Calculated properties

* RuCaBa2Sb3 (P1): r2SCAN ΔE_f -0.95 eV atom⁻¹
* In2Ge2S3 (R-3m): r²SCAN+rVV10 ΔE_f -0.51 eV atom⁻¹
* NiPd2O5 (P-1): r²SCAN+U ΔE_f -0.71 eV atom⁻¹
* ZrB8 (Cm): r2SCAN ΔE_f -0.26 eV atom⁻¹
* Ga2CuSi2 (Cmcm): r2SCAN ΔE_f 0.01 eV atom⁻¹
* Mo13V6N20 (P-3): r2SCAN ΔE_f -0.79 eV atom⁻¹
* TiBiSiO5 (P2_1/c): r²SCAN+U+rVV10 ΔE_f -2.62 eV atom⁻¹
* Bi4SnCr2 (P-3m1): r²SCAN+rVV10 ΔE_f 0.07 eV atom⁻¹
* Cr3HfV2Te6 (P-31m): r²SCAN+rVV10 ΔE_f -0.49 eV atom⁻¹
* ScSmS2 (R-3m): r2SCAN ΔE_f -2.19 eV atom⁻¹
* Rh4V3LiSb4 (P-43m): r2SCAN ΔE_f -0.52 eV atom⁻¹
* BiCo3 (P4/nmm): r²SCAN+rVV10 ΔE_f 0.17 eV atom⁻¹
* In3Ni2Sc4Si (Pm): r2SCAN ΔE_f -0.57 eV atom⁻¹
* In3Fe4CoO12 (P6_3/mmc): r²SCAN+U ΔE_f -1.67 eV atom⁻¹
* SrRu2Te5 (P21/c): r2SCAN ΔE_f -0.74 eV atom⁻¹
* RuMg (C222_1): r2SCAN ΔE_f -0.05 eV atom⁻¹